{"compound": "SiO2/4H-SiC (polar faces)", "system": "Si atom (bonded to 3 C at 1.75 to 1.80 Å; 3.6 Å from the defect's centre; 1.2 Å into the 4H-SiC from the interface at the Si face (0001) of 4H-SiC) at a C dangling bond (backed by three Si, a C adatom over a second-layer C) with N in place of the C (charge 0; 0.3 Å into the amorphous SiO2 from the interface at the Si face (0001) of 4H-SiC) in a stack", "method": "HSE06 ΔSCF", "remark": "atoms' shifts narrowly missed their lab check; one small model of the interface; atoms move off their sites; the frozen core made Si's shifts 12% too large in test molecules", "Si 2p core-level shift relative to the mean binding energy inside defect-free 4H-SiC [eV]": 0.58}